With HSE06, we obtain for O4Rb4Ti in C2/c, No. 15 a net magnetization of 0.00 Bohr magnetons per atom.